Task: estimate the HSE06 result for Lu on Hf's site next to Sc on Hf's site in monoclinic HfO2 (P21/c) (in its lowest form at each charge) (remark: the pair may not be bound; not checked against measurements).
Answer: E_f(strained) − E_f(unstrained) for q = -2 at EF = E_VBM, hydrostatic ΔV/V0 = -1.5% 141 meV, E_f(strained) − E_f(unstrained) for q = -2 at EF = E_VBM, hydrostatic ΔV/V0 = +1.5% -116 meV, strain-induced shift in formation energy under -2% in-plane biaxial strain on (001), q = -2, EF = E_VBM 396 meV, strain-induced shift in formation energy under +2% in-plane biaxial strain on (001), q = -2, EF = E_VBM -310 meV, change in defect formation energy at -1% strain under uniaxial stress along [100], charge state -2, Fermi level at the VBM 116 meV and change in defect formation energy at +1% strain under uniaxial stress along [100], charge state -2, Fermi level at the VBM -116 meV